Relaxed structures from a DFT study of an N vacancy near the interface of HfO2 on GaN(0001)

They can include metastable forms and reference structures, such as a clean host or a free molecule. Learned potentials proposed many of the starting structures, and made any amorphous part.

A reaction's end (Ga75H6Hf36N74O73, charge +1), relaxed in r2SCAN:
264
Lattice="11.4785 0 0 -0.4415 11.47 0 0.3635 -0.1144 23.3649" pbc="T T T"
N 6.724 0.42 0.075
N 8.95 2.605 0.068
N 5.782 3.374 0.07
N 2.567 3.978 0.108
N 10.985 4.729 0.137
N 4.901 6.376 0.109
N 1.842 7.027 0.137
N 10.259 7.873 0.093
N 1.001 10.255 0.107
N 0.574 1.593 0.165
N 7.009 8.634 0.2
N 4.173 9.345 0.21
N 8.021 5.635 0.259
N 9.335 10.928 0.322
N 3.672 0.979 0.357
Ga 4.374 4.564 0.711
Ga 0.564 8.432 0.697
Ga 8.825 9.078 0.715
Ga 8.489 0.848 0.775
Ga 10.735 2.915 0.801
Ga 7.55 3.787 0.773
Ga 1.266 5.265 0.796
Ga 9.844 6.109 0.82
Ga 5.85 10.079 0.833
Ga 2.804 10.596 0.754
Ga 5.397 1.624 0.865
Ga 2.249 2.202 0.888
Ga 6.641 6.857 0.934
Ga 3.563 7.604 0.881
Ga -0.331 11.39 0.979
N 8.479 0.762 2.746
N 7.582 3.813 2.749
N 4.45 4.567 2.712
N 0.522 8.391 2.706
N 8.894 9.134 2.72
N 5.385 1.538 2.799
N 2.274 2.255 2.827
N 10.686 3.001 2.781
N 1.365 5.316 2.762
N 9.787 6.099 2.777
N 6.679 6.852 2.84
N 3.589 7.618 2.814
N 5.84 9.975 2.789
N 2.736 10.668 2.751
N -0.366 11.416 2.879
Ga 6.722 0.274 3.418
Ga 3.615 0.978 3.402
Ga 8.911 2.534 3.402
Ga 5.804 3.332 3.388
Ga 2.703 4.055 3.395
Ga 11.092 4.797 3.406
Ga 8.031 5.583 3.422
Ga 4.902 6.324 3.409
Ga 1.806 7.103 3.389
Ga 10.233 7.891 3.376
Ga 7.143 8.663 3.4
Ga 4.069 9.423 3.383
Ga 0.99 10.139 3.414
Ga 9.318 10.911 3.404
Ga 0.511 1.747 3.462
N 5.811 3.305 5.348
N 4.062 9.415 5.343
N 6.715 0.241 5.364
N 3.607 0.988 5.362
N 0.507 1.754 5.41
N 8.91 2.524 5.373
N 2.712 4.059 5.362
N 11.104 4.811 5.38
N 8.029 5.584 5.38
N 4.932 6.338 5.357
N 1.829 7.107 5.367
N 10.227 7.876 5.358
N 7.146 8.643 5.362
N 0.961 10.152 5.377
N 9.337 10.919 5.366
Ga 3.62 7.631 5.94
Ga 8.475 0.733 6.005
Ga 5.38 1.508 5.964
Ga 2.284 2.268 5.99
Ga 10.668 3.036 6.033
Ga 7.58 3.797 5.992
Ga 4.479 4.563 5.987
Ga 1.387 5.322 5.996
Ga 9.793 6.095 6.013
Ga 6.696 6.863 5.992
Ga 0.501 8.379 5.998
Ga 8.904 9.144 6.018
Ga 5.826 9.923 5.98
Ga 2.727 10.671 5.987
Ga 11.104 11.428 5.999
N 5.385 1.487 7.91
N 2.283 2.277 7.947
N 4.478 4.562 7.938
N 3.645 7.636 7.897
N 5.824 9.914 7.933
N 2.71 10.665 7.944
N 11.549 -0.039 7.964
N 8.481 0.714 7.963
N 10.68 3.043 8.015
N 7.581 3.787 7.95
N 1.393 5.34 7.998
N 9.792 6.086 7.99
N 6.696 6.864 7.959
N 0.502 8.363 7.988
N 8.913 9.141 7.986
Ga 3.619 0.99 8.531
Ga 5.797 3.268 8.538
Ga 1.892 7.135 8.454
Ga 6.702 0.217 8.575
Ga 0.535 1.736 8.593
Ga 8.894 2.495 8.575
Ga 2.725 4.054 8.589
Ga 8.011 5.579 8.578
Ga 4.93 6.337 8.565
Ga 7.135 8.655 8.614
Ga 4.066 9.421 8.556
Ga 0.944 10.158 8.586
Ga 9.359 10.918 8.645
Ga 11.109 4.836 8.662
Ga 10.206 7.861 8.652
H 2.251 7.285 10.16
N 6.697 0.203 10.523
N 3.629 0.978 10.455
N 8.869 2.46 10.546
N 5.773 3.253 10.469
N 2.721 4.065 10.544
N 7.967 5.564 10.529
N 4.888 6.326 10.537
N 4.042 9.431 10.515
N 0.925 10.119 10.54
N 0.556 1.733 10.567
N 10.146 7.837 10.624
N 7.098 8.671 10.57
N 9.373 10.916 10.619
N 11.075 4.808 10.688
Ga 7.521 3.759 11.043
Ga 2.362 2.228 11.132
Ga 10.639 2.968 11.078
Ga 6.678 6.883 11.134
Ga 3.691 7.68 11.142
Ga 2.701 10.692 11.105
Ga 8.43 0.66 11.182
Ga 5.382 1.481 11.155
Ga 4.504 4.523 11.191
Ga 11.567 -0.026 11.293
Ga 9.666 6.07 11.34
Ga 0.256 8.532 11.338
Ga 5.777 9.954 11.261
Ga 1.362 5.079 11.432
Ga 8.822 9.158 11.351
H 0.996 6.78 11.736
O 10.603 2.802 12.937
O 7.522 3.664 12.901
H 8.841 9.218 12.901
O 2.507 10.951 12.885
O 5.355 1.28 12.954
O 2.494 2.255 13.001
O 4.853 4.272 13.004
O 6.389 6.924 12.962
O 3.346 7.818 12.971
O 8.301 0.617 13.103
O 2.179 5.133 13.1
O 9.16 6.205 13.101
O 0.525 8.682 13.133
O 5.613 9.93 13.109
O 0.32 0.085 13.151
Hf 8.815 2.474 13.922
Hf 1.536 7.006 13.864
Hf 0.719 1.943 14.007
Hf 3.904 0.817 14.147
Hf 6.563 5.148 14.076
Hf 5.124 8.09 14.179
Hf 1.225 10.202 14.415
Hf 3.565 4.407 14.559
O 11.442 5.938 14.637
O 4.782 6.127 14.653
Hf 6.893 11.099 14.658
Hf 9.452 6.204 15.045
O 6.808 9.005 14.961
O 8.839 4.138 15.052
O 1.857 0.791 15.188
O 1.54 3.389 15.225
O 3.097 10.461 15.19
O 10.437 1.888 15.389
O 2.436 5.961 15.442
O 5.573 0.395 15.532
O 7.741 1.709 15.525
O 3.995 2.48 15.498
O 1.47 8.268 15.476
O 7.453 6.361 15.61
O 5.909 4.12 15.695
O 11.309 10.157 15.847
O 8.547 10.72 15.864
O 4.293 8.417 16.116
O 9.693 7.94 16.242
Hf 0.721 4.932 16.312
Hf 10.694 0.192 16.691
Hf 5.971 2.232 16.687
Hf 7.813 8.821 16.658
O 10.005 5.239 16.826
Hf 9.343 3.155 16.915
Hf 4.216 10.431 16.869
Hf 2.968 7.185 17.008
Hf 2.498 2.203 17.064
O 6.261 10.18 17.117
Hf -0.014 8.596 17.228
O 2.465 4.344 17.324
O 4.627 5.868 17.297
Hf 6.642 5.496 17.419
O 7.48 3.492 17.531
O 0.71 6.58 17.506
O 0.821 1.195 17.571
O 11.404 3.606 17.608
O 3.531 0.513 17.731
O 6.853 7.523 17.93
O 2.022 8.918 17.889
O 9.769 1.459 18.043
O 4.424 2.837 18.12
O 10.623 10.229 18.215
O 6.09 0.9 18.311
O 8.206 9.567 18.664
Hf 3.812 4.746 18.806
Hf 10.418 5.643 18.841
O 8.439 5.838 18.76
O 4.442 9.814 18.838
O 3.065 6.738 19.067
O 10.47 7.679 19.107
Hf 11.51 2.276 19.2
Hf 6.391 10.569 19.159
O 2.107 2.754 19.314
O 5.855 4.881 19.251
Hf 4.323 1.159 19.631
O 10.047 3.743 19.611
Hf 7.919 7.593 19.719
Hf 2.862 8.943 19.728
Hf 9.644 10.49 19.966
O 11.398 0.581 20.329
O 8.358 0.181 20.42
O 6.451 8.935 20.449
O 2.371 10.739 20.369
O 5.717 0.069 20.73
O 5.553 2.517 20.685
O 1.354 5.142 20.723
O 1.362 7.915 20.857
O 3.894 4.707 20.959
O 10.055 5.921 21.041
O 9.048 8.747 21.001
O 4.01 7.925 21.124
Hf 6.143 4.423 21.165
O 6.903 6.464 21.173
O 11.174 9.875 21.246
O 2.951 1.515 21.321
O 11.648 2.881 21.281
O 7.925 3.433 21.26
Hf 10.852 7.842 21.301
Hf 2.118 3.363 21.437
Hf 2.639 6.449 21.427
Hf 7.094 1.35 21.495
Hf 1.446 -0.044 21.618
Hf 9.97 3.948 21.655
Hf 5.788 8.03 22.061
H 8.276 5.764 22.634
H 3.992 0.972 22.703
H 9.806 10.816 22.676

A reaction's end (Ga75H6Hf36N74O73, charge +1), relaxed in r2SCAN:
264
Lattice="11.4785 0 0 -0.4415 11.47 0 0.3635 -0.1144 23.3649" pbc="T T T"
N 6.716 0.414 0.08
N 8.938 2.596 0.064
N 5.777 3.366 0.071
N 2.56 3.973 0.108
N 10.976 4.724 0.136
N 4.895 6.37 0.108
N 1.835 7.023 0.131
N 10.251 7.872 0.093
N 0.994 10.25 0.109
N 0.565 1.583 0.157
N 6.998 8.63 0.201
N 4.166 9.338 0.212
N 8.008 5.63 0.255
N 9.322 10.925 0.316
N 3.667 0.973 0.352
Ga 4.368 4.558 0.704
Ga 0.557 8.427 0.69
Ga 8.812 9.076 0.706
Ga 2.799 10.59 0.747
Ga 8.478 0.842 0.778
Ga 10.724 2.906 0.789
Ga 7.543 3.782 0.772
Ga 1.258 5.262 0.787
Ga 9.831 6.106 0.807
Ga 5.84 10.075 0.833
Ga 5.39 1.618 0.866
Ga 2.241 2.193 0.875
Ga 6.632 6.853 0.934
Ga 3.555 7.598 0.875
Ga -0.346 11.384 0.971
N 8.462 0.758 2.748
N 7.572 3.809 2.748
N 4.445 4.562 2.704
N 0.508 8.388 2.706
N 8.872 9.135 2.711
N 2.73 10.664 2.742
N 5.375 1.533 2.8
N 2.262 2.243 2.814
N 10.67 2.993 2.768
N 1.353 5.31 2.76
N 9.767 6.095 2.762
N 6.665 6.849 2.841
N 3.575 7.611 2.814
N 5.825 9.97 2.791
N -0.385 11.416 2.868
Ga 6.708 0.266 3.423
Ga 3.606 0.972 3.397
Ga 0.498 1.746 3.45
Ga 8.898 2.528 3.4
Ga 5.796 3.326 3.387
Ga 2.7 4.041 3.371
Ga 11.068 4.79 3.379
Ga 8.016 5.58 3.422
Ga 4.89 6.318 3.405
Ga 1.792 7.098 3.381
Ga 10.207 7.888 3.351
Ga 7.125 8.66 3.402
Ga 4.056 9.418 3.378
Ga 0.98 10.149 3.389
Ga 9.302 10.908 3.4
N 5.803 3.3 5.347
N 2.717 4.036 5.332
N 11.068 4.803 5.348
N 10.183 7.877 5.326
N 4.043 9.407 5.344
N 0.949 10.181 5.344
N 6.697 0.23 5.37
N 3.599 0.978 5.356
N 0.493 1.761 5.398
N 8.893 2.518 5.371
N 8.01 5.584 5.382
N 4.916 6.333 5.358
N 1.803 7.103 5.387
N 7.117 8.639 5.367
N 9.318 10.919 5.362
Ga 1.363 5.264 5.922
Ga 3.617 7.628 5.929
Ga 0.445 8.421 5.917
Ga 8.455 0.731 6.011
Ga 5.369 1.504 5.967
Ga 2.275 2.253 5.98
Ga 10.648 3.033 6.027
Ga 7.569 3.795 5.995
Ga 4.472 4.556 5.986
Ga 9.777 6.097 6.003
Ga 6.677 6.859 6.006
Ga 8.873 9.147 6.013
Ga 5.8 9.917 5.999
Ga 2.715 10.668 5.986
Ga 11.083 11.44 5.988
N 5.376 1.483 7.911
N 2.277 2.259 7.934
N 4.479 4.557 7.934
N 1.378 5.271 7.905
N 3.586 7.611 7.933
N 0.442 8.423 7.883
N 2.701 10.656 7.942
N 11.524 -0.022 7.951
N 8.456 0.716 7.969
N 10.667 3.046 8.008
N 7.579 3.791 7.952
N 9.785 6.097 7.984
N 6.659 6.86 7.974
N 8.873 9.152 7.981
N 5.776 9.896 7.955
Ga 1.785 7.107 8.1
Ga 3.614 0.981 8.536
Ga 5.799 3.262 8.54
Ga 6.679 0.203 8.587
Ga 0.525 1.745 8.591
Ga 8.889 2.496 8.585
Ga 2.732 4.032 8.568
Ga 7.998 5.586 8.586
Ga 4.893 6.326 8.616
Ga 10.176 7.888 8.633
Ga 7.104 8.651 8.632
Ga 4.02 9.392 8.612
Ga 0.926 10.18 8.558
Ga 9.339 10.926 8.643
Ga 11.104 4.833 8.655
H 0.523 6.85 9.585
H 1.139 6.94 10.053
N 6.683 0.171 10.534
N 3.636 0.965 10.459
N 5.807 3.236 10.469
N 2.772 4.021 10.517
N 7.979 5.581 10.536
N 0.912 10.179 10.51
N 0.558 1.76 10.563
N 8.905 2.479 10.554
N 4.847 6.331 10.58
N 10.168 7.878 10.621
N 7.089 8.664 10.584
N 3.971 9.332 10.565
N 9.362 10.927 10.613
N 11.165 4.878 10.694
Ga 7.548 3.769 11.043
Ga 2.369 2.225 11.133
Ga 10.684 3.036 11.092
Ga 6.645 6.881 11.149
Ga 2.7 10.681 11.107
Ga 8.422 0.668 11.178
Ga 5.388 1.469 11.162
Ga 4.539 4.503 11.184
Ga 11.547 0.013 11.283
Ga 1.557 5.238 11.343
Ga 9.694 6.099 11.332
Ga 3.441 7.558 11.255
Ga 0.283 8.606 11.316
Ga 5.729 9.907 11.278
Ga 8.813 9.169 11.357
O 10.616 2.816 12.942
O 7.533 3.659 12.898
H 8.849 9.233 12.907
O 2.503 10.949 12.889
O 5.363 1.267 12.961
O 2.509 2.257 13.004
O 4.854 4.25 13.008
O 6.423 6.895 12.986
O 0.322 0.086 13.14
O 8.31 0.622 13.097
O 2.173 5.166 13.109
O 9.215 6.226 13.096
O 3.395 7.878 13.141
O 0.556 8.624 13.108
O 5.639 9.924 13.131
Hf 8.829 2.472 13.918
Hf 1.593 7.018 13.909
Hf 0.731 1.951 14.001
Hf 6.575 5.118 14.094
Hf 3.91 0.81 14.152
Hf 5.169 8.057 14.212
Hf 1.234 10.198 14.413
Hf 3.568 4.395 14.558
Hf 6.897 11.097 14.645
O 11.465 5.956 14.668
O 4.8 6.093 14.672
O 8.839 4.142 15.045
Hf 9.467 6.208 15.04
O 6.845 9.017 14.976
O 1.847 0.784 15.184
O 1.549 3.391 15.228
O 3.087 10.467 15.209
O 10.447 1.893 15.386
O 5.582 0.386 15.538
O 7.748 1.715 15.521
O 3.999 2.47 15.502
O 2.459 5.956 15.475
O 1.47 8.274 15.506
O 7.46 6.347 15.609
O 5.916 4.103 15.718
O 11.308 10.152 15.838
O 8.556 10.738 15.873
O 4.31 8.414 16.144
O 9.703 7.94 16.247
Hf 0.731 4.935 16.322
Hf 10.71 0.197 16.685
Hf 5.986 2.222 16.695
Hf 7.839 8.845 16.673
O 10.005 5.236 16.827
Hf 9.35 3.155 16.909
Hf 4.225 10.425 16.877
Hf 2.984 7.186 17.035
Hf 2.509 2.201 17.07
O 6.267 10.179 17.138
Hf -0.008 8.596 17.229
O 2.476 4.335 17.334
O 4.644 5.877 17.319
Hf 6.662 5.497 17.425
O 7.495 3.486 17.54
O 0.708 6.576 17.531
O 0.831 1.199 17.575
O 11.407 3.611 17.614
O 3.537 0.51 17.74
O 6.879 7.525 17.93
O 2.027 8.916 17.906
O 9.78 1.46 18.041
O 4.429 2.828 18.128
O 10.632 10.23 18.213
O 6.099 0.902 18.327
O 8.216 9.576 18.677
Hf 3.829 4.736 18.807
Hf 10.423 5.64 18.84
O 8.441 5.828 18.768
O 4.443 9.826 18.853
O 3.069 6.73 19.089
O 10.447 7.678 19.114
Hf 11.51 2.277 19.2
Hf 6.397 10.571 19.171
O 2.106 2.756 19.321
O 5.867 4.868 19.256
Hf 4.328 1.149 19.639
O 10.048 3.744 19.614
Hf 7.935 7.591 19.721
Hf 2.862 8.957 19.742
Hf 9.65 10.494 19.967
O 11.403 0.583 20.329
O 8.364 0.185 20.43
O 6.457 8.928 20.447
O 2.376 10.752 20.378
O 5.722 0.065 20.744
O 5.553 2.513 20.694
O 1.336 5.146 20.726
O 1.357 7.921 20.853
O 3.888 4.706 20.959
O 10.047 5.923 21.046
O 9.048 8.755 21.013
O 4.006 7.934 21.133
Hf 6.145 4.42 21.168
O 6.906 6.462 21.174
O 11.178 9.878 21.246
O 2.951 1.519 21.328
O 11.646 2.879 21.283
O 7.926 3.436 21.262
Hf 10.849 7.844 21.3
Hf 2.115 3.364 21.428
Hf 2.633 6.449 21.409
Hf 7.097 1.351 21.503
Hf 1.441 -0.035 21.623
Hf 9.967 3.951 21.651
Hf 5.789 8.024 22.055
H 8.257 5.757 22.63
H 3.992 0.967 22.699
H 9.788 10.819 22.669

A reaction's end (Ga75H6Hf36N74O73, charge +1), relaxed in r2SCAN:
264
Lattice="11.4785 0 0 -0.4415 11.47 0 0.3635 -0.1144 23.3649" pbc="T T T"
N 8.933 2.573 0.05
N 6.715 0.396 0.087
N 5.783 3.331 0.067
N 2.564 3.953 0.1
N 10.971 4.708 0.135
N 4.9 6.347 0.089
N 1.833 7.008 0.124
N 10.25 7.86 0.093
N 0.996 10.23 0.111
N 0.559 1.552 0.159
N 6.999 8.615 0.205
N 4.167 9.319 0.214
N 8.009 5.614 0.256
N 9.323 10.901 0.332
N 3.664 0.945 0.353
Ga 4.374 4.533 0.699
Ga 0.556 8.41 0.698
Ga 8.812 9.055 0.725
Ga 8.477 0.818 0.78
Ga 10.721 2.881 0.782
Ga 7.545 3.763 0.769
Ga 1.259 5.243 0.78
Ga 9.832 6.096 0.814
Ga 5.841 10.057 0.844
Ga 2.795 10.563 0.76
Ga 5.387 1.589 0.876
Ga 2.238 2.171 0.866
Ga 6.629 6.837 0.931
Ga 3.558 7.572 0.871
Ga -0.343 11.352 0.984
N 7.573 3.786 2.744
N 4.447 4.54 2.698
N 1.352 5.283 2.748
N 0.509 8.361 2.704
N 8.877 9.104 2.728
N 8.463 0.729 2.75
N 5.374 1.506 2.806
N 2.262 2.215 2.806
N 10.669 2.964 2.759
N 9.768 6.077 2.768
N 6.661 6.826 2.839
N 3.576 7.584 2.805
N 5.824 9.942 2.8
N 2.726 10.63 2.756
N -0.379 11.379 2.881
Ga 6.709 0.239 3.428
Ga 3.603 0.942 3.397
Ga 0.497 1.715 3.443
Ga 8.896 2.502 3.396
Ga 5.795 3.302 3.384
Ga 2.699 4.015 3.365
Ga 11.068 4.763 3.373
Ga 8.014 5.559 3.419
Ga 4.886 6.297 3.411
Ga 1.793 7.071 3.379
Ga 10.22 7.865 3.376
Ga 7.127 8.632 3.412
Ga 4.055 9.383 3.394
Ga 0.979 10.106 3.419
Ga 9.303 10.88 3.41
N 5.801 3.275 5.344
N 2.715 4.007 5.323
N 11.062 4.771 5.337
N 6.697 0.201 5.374
N 3.6 0.943 5.352
N 0.49 1.72 5.389
N 8.888 2.488 5.365
N 8.003 5.562 5.378
N 4.908 6.316 5.364
N 1.807 7.066 5.356
N 10.212 7.851 5.357
N 7.128 8.612 5.378
N 4.044 9.366 5.359
N 0.95 10.118 5.383
N 9.319 10.887 5.37
Ga 1.361 5.252 5.917
Ga 8.456 0.7 6.01
Ga 5.368 1.477 5.962
Ga 2.272 2.22 5.959
Ga 10.647 2.998 6.011
Ga 7.569 3.77 5.986
Ga 4.47 4.536 5.975
Ga 9.773 6.069 5.997
Ga 6.67 6.835 6.009
Ga 3.583 7.59 5.968
Ga 0.489 8.343 6.001
Ga 8.889 9.113 6.029
Ga 5.803 9.885 6.002
Ga 2.72 10.633 5.994
Ga 11.088 11.397 5.993
N 5.38 1.464 7.908
N 2.273 2.208 7.907
N 7.577 3.77 7.943
N 4.477 4.545 7.928
N 1.351 5.207 7.86
N 8.459 0.683 7.969
N 10.652 2.996 7.99
N 9.77 6.074 7.974
N 6.655 6.843 7.983
N 3.564 7.585 7.955
N 0.501 8.324 7.999
N 8.898 9.114 8
N 5.79 9.873 7.961
N 2.712 10.63 7.951
N 11.091 11.402 7.954
Ga 1.807 6.98 8.413
Ga 3.617 0.958 8.528
Ga 5.798 3.248 8.526
Ga 2.722 3.982 8.506
Ga 6.683 0.184 8.586
Ga 0.523 1.709 8.577
Ga 8.875 2.467 8.574
Ga 11.076 4.794 8.594
Ga 7.991 5.566 8.579
Ga 4.882 6.325 8.605
Ga 7.121 8.632 8.639
Ga 4.031 9.369 8.602
Ga 0.942 10.141 8.577
Ga 9.346 10.896 8.648
Ga 10.207 7.843 8.662
H 1.788 6.432 10.018
N 2.776 3.956 10.449
N 6.696 0.192 10.537
N 3.651 0.979 10.453
N 8.876 2.467 10.547
N 5.803 3.254 10.454
N 7.965 5.581 10.534
N 0.927 10.231 10.52
N 0.551 1.761 10.555
N 11.085 4.839 10.626
N 4.8 6.365 10.595
N 10.236 7.86 10.637
N 7.113 8.661 10.598
N 4.027 9.414 10.569
N 9.367 10.918 10.622
Ga 2.366 2.209 11.124
Ga 10.647 3.006 11.062
Ga 7.537 3.771 11.051
Ga 4.505 4.506 11.132
Ga 1.446 5.114 11.099
Ga 2.709 10.721 11.114
Ga 8.432 0.663 11.189
Ga 5.394 1.488 11.156
Ga 6.653 6.881 11.156
Ga 11.553 0.013 11.276
Ga 9.691 6.102 11.317
H 1.856 7.742 11.345
Ga 0.381 8.608 11.295
Ga 5.787 9.946 11.3
Ga 3.655 7.733 11.364
Ga 8.862 9.149 11.367
O 2.085 5.413 12.826
O 10.584 2.832 12.917
O 7.502 3.668 12.915
H 8.865 9.216 12.915
O 2.498 11.049 12.89
O 5.364 1.295 12.958
O 2.492 2.412 13.001
O 4.8 4.239 12.95
O 6.403 6.9 12.988
O 0.326 0.131 13.138
O 8.306 0.63 13.113
O 9.223 6.232 13.078
O 0.489 8.732 13.144
O 3.421 7.96 13.201
O 5.653 9.926 13.153
Hf 8.816 2.495 13.922
Hf 1.51 7.123 13.9
Hf 0.686 1.981 13.989
Hf 6.474 5.101 14.099
Hf 3.923 0.877 14.176
Hf 5.202 8.051 14.259
Hf 3.361 4.394 14.354
Hf 1.233 10.269 14.41
O 4.722 6.04 14.629
O 11.433 6.043 14.664
Hf 6.894 11.125 14.671
Hf 9.421 6.232 15.024
O 6.862 9.046 14.998
O 1.468 3.512 15.117
O 8.914 4.15 15.055
O 1.871 0.876 15.178
O 3.091 10.522 15.207
O 10.466 1.897 15.376
O 3.958 2.598 15.439
O 2.411 5.978 15.39
O 7.768 1.738 15.542
O 1.484 8.335 15.511
O 5.573 0.454 15.556
O 7.418 6.365 15.566
O 6.042 4.121 15.788
O -0.148 10.207 15.849
O 8.567 10.778 15.885
O 4.317 8.431 16.145
O 9.702 7.979 16.243
Hf 0.697 4.992 16.312
Hf 10.717 0.231 16.701
Hf 6.026 2.266 16.732
Hf 7.867 8.901 16.692
O 9.993 5.297 16.843
Hf 9.37 3.186 16.917
Hf 4.218 10.448 16.878
Hf 2.975 7.182 17
Hf 2.534 2.244 17.059
O 6.263 10.235 17.134
Hf 0.002 8.633 17.224
O 2.447 4.386 17.312
O 4.656 5.906 17.302
Hf 6.678 5.51 17.428
O 0.731 6.631 17.505
O 0.852 1.242 17.565
O 7.543 3.493 17.606
O 11.402 3.645 17.603
O 3.555 0.559 17.728
O 6.905 7.553 17.911
O 2.055 8.949 17.886
O 9.802 1.487 18.055
O 4.437 2.871 18.096
O 10.631 10.254 18.221
O 6.123 0.957 18.363
O 8.209 9.624 18.688
Hf 3.822 4.772 18.785
O 8.435 5.849 18.798
Hf 10.412 5.665 18.858
O 4.444 9.882 18.86
O 3.062 6.756 19.056
O 10.458 7.699 19.115
Hf 11.533 2.306 19.199
Hf 6.396 10.617 19.186
O 2.14 2.789 19.305
O 5.86 4.899 19.251
Hf 4.333 1.179 19.649
O 10.067 3.762 19.623
Hf 7.924 7.625 19.724
Hf 2.869 8.974 19.728
Hf 9.648 10.533 19.979
O 11.424 0.606 20.317
O 2.373 10.761 20.382
O 8.363 0.221 20.452
O 6.448 8.957 20.452
O 5.545 2.549 20.692
O 1.333 5.166 20.711
O 5.719 0.101 20.763
O 1.355 7.949 20.844
O 3.882 4.738 20.944
O 9.047 8.779 21.008
O 10.057 5.939 21.057
O 4.009 7.937 21.113
Hf 6.142 4.456 21.161
O 6.907 6.487 21.167
O 2.951 1.534 21.325
O 11.673 2.894 21.284
O 7.924 3.474 21.266
Hf 10.846 7.868 21.302
O 11.163 9.907 21.264
Hf 2.141 3.389 21.415
Hf 2.62 6.473 21.404
Hf 7.092 1.393 21.53
Hf 1.444 -0.022 21.634
Hf 9.981 3.961 21.659
Hf 5.785 8.036 22.057
H 8.264 5.745 22.632
H 4.004 0.93 22.7
H 9.796 10.781 22.686
